Formula; Space group; Case; Functional; Remark; Result
bare aluminum (111) substrate; -; band of the antisymmetric C-H stretch of CH3 bonded to Al (2 modes per cell) at the reacting site after the step SiMe3* → SiMe2* + Me* (earlier: SiMe3(NMe2) dissociates at its bond to NMe2), cell covering 1.1 square nanometres; DFT (PBEsol); the product may have lower forms; mean length of the stretching bonds 1.105 Å
dissociation of adsorbed SiHCl3 into adsorbed SiHCl2 and Cl on the Br-covered, Si-terminated Mo3Si(110) surface (7.4 Br nm⁻²); -; 1.35 nm² of surface per periodic cell; harmonic transition-state theory on RPBE//rev-vdW-DF2; "an adsorbed state may be short-lived; the barrier may be too high, as the path starts above the reactants' lowest state; the layer rearranges into a higher form than its reference, and a lower one may exist; a lower path may have been missed"; log10 of the backward rate constant in s⁻¹ (300 °C, per site at unit coverages) 10.2
alpha-quartz SiO2; P3221; C on Si's site next to a vacancy of O, net spin 0 μB at charge +2 and 1 μB at charge +1, in a metastable form at charge +2; HISS; "one charge is never the lowest (negative U); the carrier changes its orbital on the way; one vibration describes it poorly; such barriers missed their lab check, and real ones can be far lower"; "Marcus capture barrier (electron capture at charge +2) 0.54 eV; classical capture barrier from the configuration-coordinate curves (hole capture at charge +1) 0.31 eV; Marcus capture barrier (hole capture at charge +1) 0.10 eV"
intermetallic VAl3; No. 139; tI8 D0₂₂, shear loading on (001) toward [010], all other stresses relaxed; DFT (PBEsol); past the first instability in r2SCAN; "true shear stress (at 24.5% shear strain) 17.4 GPa; true shear stress (at 26.3% shear strain) 17.5 GPa; true shear stress (at 28% shear strain) 17.4 GPa; true shear stress (at 28.9% shear strain) 17.0 GPa"